Simulation summary

Task: estimate the r²SCAN+rVV10 result for ClO4Tm3 [Cmcm].
Answer: modulus of rigidity 36 GPa and elastic modulus 97 GPa

Q: What does r²SCAN+U give for 2H-barium nickelate [P63/mmc]?
A: The modulus of rigidity is 30 GPa and the elastic modulus is 81 GPa.

Q: What does r2SCAN give for Ba8Mn8O21 [Pm]?
A: The modulus of rigidity is 66 GPa and the elastic modulus is 163 GPa.

Q: What does r2SCAN give for As2CoU [P4/nmm]?
A: The modulus of rigidity is 65 GPa and the elastic modulus is 162 GPa.

Task: estimate the r2SCAN result for BiHRh3 [Pm-3m].
Answer: modulus of rigidity 77 GPa and elastic modulus 205 GPa

Q: What does r²SCAN+U give for AsCaFeO5 [P212121]?
A: The modulus of rigidity is 47 GPa and the elastic modulus is 119 GPa.

Q: What does r2SCAN give for CPtTi3 [Imma]?
A: The modulus of rigidity is 101 GPa and the elastic modulus is 258 GPa.

Q: What does r²SCAN+D4 give for Se8Zr5 [Cm]?
A: The modulus of rigidity is 24 GPa and the elastic modulus is 61 GPa.